Simulation summary

| crystal | symmetry | system | experimental value | functional | remark | result |
|---|---|---|---|---|---|---|
| beta-Nb2N | P-31m, trigonal | - | Nb2N (phase not stated): resistivity 142 μΩ cm (293 K); Nb2N (β, hexagonal close-packed, P63/mmc): resistivity 142 μΩ cm | PBEsol | - | resistivity from phonons at 300 K (in the basal plane) 28.69 μΩ cm; resistivity from phonons at 300 K (along c) 22.11 μΩ cm; electron-phonon coupling constant λ 0.375; electrons' mean free path at 300 K 5.935 nm |
| ordered Sr0.2Ca0.8O | C2/m, monoclinic | +0.8% biaxial strain in the (001) plane | - | r²SCAN | - | energy relative to the unstrained cell 1.343 meV/atom; mean in-plane stress, positive in tension 1.829 GPa |
| ordered Cd0.6Zn0.4S0.8Se0.2 | R3m, rhombohedral | - | - | Stillinger-Weber (force field) | - | volume 23.1 Å³/atom |
| VAu3 | P4/mmm | - | - | PBEsol | not the ground state; doubtful | lowest optical phonon at the zone centre (negative if imaginary) 60.50 cm⁻¹ |
| MgYScHfO6 | R3, rhombohedral | -3.6% biaxial strain in the (0001) plane | - | DD-r2SCANH | - | calculated band gap 7.51 eV |
| Rb2SeCl4IBr | I4mm, tetragonal | +0.75% shear strain between [100] and [001] | - | MACE-MPA-0 (machine-learned potential) | doubtful: the cells may differ in a second way, such as a distortion that only some of them made, so their differences needn't come from the stated change | energy relative to the unstrained cell -2.342 meV/atom; shear stress -0.026 GPa |
| Na5F4Br | I4/m | - | - | PET-MAD-S 1.6 (machine-learned potential) | - | volume 15.3 Å³/atom |
| Mn6N | P-31m, trigonal | -0.8% biaxial strain in the (0001) plane | - | r²SCAN | - | lowest optical phonon at the zone centre (negative if imaginary) 182.6 cm⁻¹ |
| Cs2MgC2O6 | R-3m, rhombohedral | - | - | r²SCAN | doubtful: it relaxed to a cell whose proportions differ from the given one's by over 8% | hole mass (harmonic mean over directions) 1.973 m_e |
| LaAg2Al2 | I4/mmm, tetragonal | at 1.5 GPa | - | HSEsol | without LO-TO splitting | highest zone-center phonon frequency 357 cm-1 |
| Mg3Rh3In | R-3m, rhombohedral | - | - | PBEsol | - | bulk modulus 114 GPa |
| Cd5Hg2S6Se | Imm2, orthorhombic | +1% uniaxial strain along [100] | - | r²SCAN | - | energy relative to the unstrained cell 0.372 meV/atom; uniaxial stress, positive in tension 0.456 GPa |
| KNa2BiBr6 | R3 | - | - | PBEsol | - | formation energy -1.40 eV/atom |
| Mg2SnGeAs2P2 | C2 | - | - | HSE06 | - | calculated band gap 1.87 eV |
| ordered Rb0.5Cs0.5YSe2 | P-6m2, hexagonal | - | - | PET-OMAD-S (machine-learned potential) | - | shear modulus (Hill average) 22.06 GPa; Young's modulus (Hill average) 55.28 GPa; elastic constant C11 64.35 GPa; elastic constant C12 23.08 GPa; elastic constant C13 22.80 GPa; elastic constant C33 70.26 GPa |
| Al3NPAs | Imm2, orthorhombic | +0.5% uniaxial strain along [010] | - | PBEsol | - | lowest optical phonon at the zone centre (negative if imaginary) 96.36 cm⁻¹; mean lattice thermal conductivity at 300 K 19.52 W/(m K); mean lattice thermal conductivity at 300 K with a single isotope of each element 19.52 W/(m K) |